First-principles data

We ran r²SCAN with independent particles and G0W0's gap, at long wavelengths on Ag1 O5 Sb1 Si1 (Pnna, No. 52) (gap: G0W0, wavelength: 589, thickness: 500) and found that its long-wavelength refractive index (IPA) is 1.708 and its static birefringence Δn (IPA) is 0.024.
We ran G0W0 from r²SCAN on Al1 C1 O1 Y1 (P6_3mc, No. 186) and found that its onset of fast impact ionization (II) by conduction electrons in one-shot GW is 6.77 eV, its calculated G0W0 quasiparticle gap used in the ionisation rate calculation is 2.56 eV, its hole energy at the onset of rapid impact ionization from G₀W₀ is 5.7 eV and its one-shot GW lifetime of electrons 15 eV above the bottom of the conduction band is 0.70 fs.